First-principles data

[r2SCAN+SOC] ScNi4Au in F-43m, +2.4% uniaxial strain along [111]: electronic density of states near the Fermi level (within about 0.2 eV) = 0.956 states/eV per atom, strain energy E_s = 5.151 meV/atom, tension-positive uniaxial stress = 5.418 GPa
[r2SCAN] Ca2InSbO6 in C2/m, -1.6% biaxial strain in the (100) plane: strain energy E_s = 6.570 meV/atom, average of the two in-plane principal stresses (tension taken as positive) = -5.278 GPa
[revTPSS] ordered AgIn0.5Al0.5SSe in C2 (remark: doubtful: it includes the strain energy of another functional's geometry): ΔE_f = -0.47 eV/atom
[MACE-MPA-0 (machine-learned potential)] SrPdSb in P-6m2: V/N = 27.3 Å³ per atom
[r2SCAN] SrMgSe4 in I222: V/N = 26.1 Å³ per atom
[vdW-DF3-opt2] V5Cr3 in R32: V/N = 12.6 Å³ per atom
[HSE06] K2CdBr2Cl2 in C2/m: theoretical band gap = 4.53 eV
[LDA] Y2Zn2AsSbO2 in P4mm (remark: doubtful: it includes the strain energy of another functional's geometry): ΔE_f = -1.92 eV/atom